1. potassium tantalum niobium oxide (K₂TaNbO₆) [R3m]: HSE06 calculated energy band gap 3.73 eV; vs experiment: KTa0.5Nb0.5O3 (alloy): band gap 3.6 eV